{"formula": "Pd5AgTe", "sg": "P4/mmm", "xc": "r2SCAN+rVV10", "cell volume per atom [Å³ per atom]": 17.0}